Simulation summary

Q: What does B2GP-PLYP-D3(BJ)//ωB97X-D3(BJ) give for the gas-phase dissociative ionization e⁻ + HMe-amd → CH3NHCNCH3⁺ + CH3 + 2 e⁻ (parent molecule: N,N'-dimethylacetamidine) (remark: this method's mean absolute error is over its lab check's limit)?
A: The thermochemical threshold energy at 0 K is 9.29 eV.

Task: estimate the r2SCAN result for an O atom (bonded to 2 Ga and 1 Zn at 1.82 to 1.95 Å) in amorphous oxide with a metal composition of In:Ga:Zn = 5:1:6 (quenched structure 4, no defects) (remark: such values missed their lab check; a learned potential made the glass).
Answer: quadrupole coupling C_Q of ¹⁷O 5.20 MHz and field-gradient asymmetry η 0.33

Q: What does rev-vdW-DF2//r²SCAN+rVV10 give for the reaction SiMe3(NMe2) → SiMe3* + NMe2* (opening one of the surface's Si-O bonds; SiMe3(NMe2) = (dimethylamino)trimethylsilane) on amorphous SiO2 surface with 4.1 F atoms per nm² (cell footprint 1.45 nm²) (remark: r2SCAN+rVV10 missed its lab check on barriers; an unconfirmed saddle; one patch of a glass that a learned potential made; the slab has a lower form)?
A: The activation barrier (from the adsorbed state) is 1.03 eV and the transition-state energy (relative to the separated reactants) is 0.45 eV.

Q: What does HSE06-D3(BJ)//r²SCAN+rVV10 give for the reaction [C6H6N]* + Hf(NMe2)4 → NMe2* + [C6H6N]Hf(NMe2)3 (Hf(NMe2)4 = tetrakis(dimethylamido)hafnium) at a full inhibitor layer of aniline (bound by aniline + OH* → C6H6N* + H2O; 4.2 per nm²), less one molecule per cell, on Cu2O(100) with bridging OH at an areal density of 5.6/nm², standing in for copper's native oxide (cell footprint 1.43 nm²) (remark: not checked against measurements; in the adsorbed product the ligand only bridges to the surface)?
A: The reaction energy (from the separated reactants to the adsorbed products) is 1.84 eV.